Task: estimate the PBEsol result for BaCdAsF [P4/nmm] (+3% uniaxial strain along [001], other dimensions held).
Answer: lowest optical phonon at the zone centre (negative if imaginary) 52.38 cm⁻¹

Task: estimate the SevenNet-l3i5+D3(BJ) (machine-learned potential) result for Cu2InAlO4 [P-3m1] (on the lattice of Cu2GaAlO4).
Answer: lowest optical phonon at the zone centre (negative if imaginary) 21.65 cm⁻¹

Q: What does MACE-MPA-0 (machine-learned potential) give for RbScNb2O6 [I-42m]?
A: The lowest optical phonon at the zone centre (negative if imaginary) is -205.1 cm⁻¹.

Q: What does MACE-MPA-0 (machine-learned potential) give for Sn2GeSi [P-4m2] (+0.5% biaxial strain in the (001) plane)?
A: The lowest optical phonon at the zone centre (negative if imaginary) is 66.40 cm⁻¹.

Task: estimate the PBEsol result for cuprite (Cu2O) (+1% uniaxial strain along [111]).
Answer: lowest optical phonon at the zone centre (negative if imaginary) 61.92 cm⁻¹

Q: What does r2SCAN give for HfGeN2 [P4/mmm]?
A: The lowest optical phonon at the zone centre (negative if imaginary) is -211.6 cm⁻¹.

Task: estimate the MACE-MPA-0 (machine-learned potential) result for Hf3NbC4 [Pm-3m].
Answer: lowest optical phonon at the zone centre (negative if imaginary) 146.2 cm⁻¹

Q: What does PET-MAD-S 1.6 (machine-learned potential) give for Sc2PCl3 [P4/mmm]?
A: The lowest optical phonon at the zone centre (negative if imaginary) is 71.28 cm⁻¹.